Calculated properties

[r2SCAN+rVV10] (101)-oriented orthorhombic C3H6KO7P surface in #19, top layer H (out of KH), then H (out of HC), HO2 (out of KHO3), KO (out of KHO3), O, C (out of HC), P, C, H, K (out of KH) and H: displacement of surface hydrogen atoms away from the middle of the slab = 0.06 Å
[r2SCAN] MgTaCoIr in F-43m, (100) surface, ending in half a plane of CoIr over MgTa: displacement of surface iridium atoms away from the middle of the slab = -0.18 Å, displacement of surface cobalt atoms away from the middle of the slab = -0.21 Å
[r2SCAN+rVV10] (01-2)-oriented triclinic C16H20Cl2FeMnN6O2 surface in #2, top layer HN, then half a layer of H, CH and C3H: displacement of surface nitrogen atoms away from the middle of the slab = 0.16 Å, displacement of surface hydrogen atoms away from the middle of the slab = 0.07 Å
[r2SCAN] (021)-oriented monoclinic Ca3SiN3F surface in #15, top layer half a layer of Ca2N2, then Ca: displacement of surface nitrogen atoms away from the middle of the slab = -0.01 Å, displacement of surface calcium atoms away from the middle of the slab = -0.01 Å
[r2SCAN] Cs2PtH6 in Fm-3m, (331) surface, ending in 2 H over Cs: displacement of surface hydrogen atoms away from the middle of the slab = -0.12 Å
[r2SCAN] (101)-oriented tetragonal RbCuO surface in #139, top layer half a layer of Rb, then O: displacement of surface rubidium atoms away from the middle of the slab = -0.07 Å
[r2SCAN] (011)-oriented orthorhombic Ba3Al2Si2 surface in #71, top layer half a layer of Ba, then Ba and Si: displacement of surface barium atoms away from the middle of the slab = -0.19 Å
[r2SCAN+rVV10] (0001)-oriented rhombohedral TlTmTe2 surface in #166, top layer half a layer of Tl, then Te: displacement of surface thallium atoms away from the middle of the slab = -0.38 Å
[r2SCAN+rVV10] C6H2Cl3OTl in C2/c, (20-1) surface, ending in HCl (out of TlHOCl) over C, C, Cl (out of HCl), C, C, H (out of HCl), C, C, TlO (out of TlHOCl) and Cl: displacement of surface chlorine atoms away from the middle of the slab = 0.07 Å, displacement of surface hydrogen atoms away from the middle of the slab = -0.02 Å
[r2SCAN] (100)-oriented cubic Th6Mg23 surface in #225, top layer half a layer of Mg, then Th: displacement of surface magnesium atoms away from the middle of the slab = -0.34 Å
[r2SCAN] (100)-oriented orthorhombic TmRhGe surface in #62, top layer half a layer of Tm, then Rh: displacement of surface thulium atoms away from the middle of the slab = -0.20 Å
[r2SCAN+rVV10] Cs3AsSe4 in Pnma, (011) surface, ending in Se over Cs: displacement of surface selenium atoms away from the middle of the slab = -0.14 Å
[r2SCAN] tetragonal BaNi2As2 in I4/mmm, (103) surface, ending in Ni over As: displacement of surface nickel atoms away from the middle of the slab = -0.54 Å
[r2SCAN+rVV10] (111)-oriented tetragonal K2PtBr4 surface in #123, top layer Br, then K2PtBr2: displacement of surface bromine atoms away from the middle of the slab = 0.00 Å
[r2SCAN] Dy2Cu(SO4)2(TeO3)2 in P-1, (011) surface, ending in half a plane of O over half a plane of S2O2, O, half a plane of O and Dy: displacement of surface oxygen atoms away from the middle of the slab = -0.09 Å
[r2SCAN+U] (101)-oriented tetragonal Sr2AlMoO6 surface in #139, top layer half a layer of Al, then SrO3: displacement of surface aluminum atoms away from the middle of the slab = -0.29 Å
[r2SCAN] (001)-oriented monoclinic La2SiO5 surface in #15, top layer La, then O: displacement of surface lanthanum atoms away from the middle of the slab = -0.37 Å
[r2SCAN] (10-10)-oriented hexagonal Cu3Sn surface in #194, top layer Sn, then Cu: displacement of surface tin atoms away from the middle of the slab = 0.08 Å
[r2SCAN] (110)-oriented tetragonal RhIn2 surface in #123, top layer half a layer of In, then Rh: displacement of surface indium atoms away from the middle of the slab = 0.36 Å
[r2SCAN] (010)-oriented orthorhombic Na3Ca2BiO6 surface in #70, top layer O, then Na3Ca2BiO4: displacement of surface oxygen atoms away from the middle of the slab = -0.15 Å
[r2SCAN] (112)-oriented tetragonal CoIr surface in #141, top layer CoIr, then CoIr: displacement of surface cobalt atoms away from the middle of the slab = -0.05 Å, displacement of surface iridium atoms away from the middle of the slab = -0.03 Å
[r2SCAN] (010)-oriented orthorhombic Y2FeC4 surface in #72, top layer Y, then C: displacement of surface yttrium atoms away from the middle of the slab = -0.12 Å
[r2SCAN] (10-10)-oriented hexagonal Laves phase MgIr2 surface, top layer Mg2Ir, then 2 Ir: displacement of surface magnesium atoms away from the middle of the slab = -0.26 Å, displacement of surface iridium atoms away from the middle of the slab = 0.00 Å
[r2SCAN] (001)-oriented monoclinic Mg2C3 surface in #12, top layer Mg, then C: displacement of surface magnesium atoms away from the middle of the slab = -0.14 Å